formula & space group & theory & stiffness coefficient c$_{44}$ [GPa] & stiffness coefficient c$_{55}$ [GPa] & stiffness coefficient c$_{66}$ [GPa] \\
\hline
Mg5NbRh6 & Cmmm & r²SCAN & 80.7 & 78.6 & 61.9 \\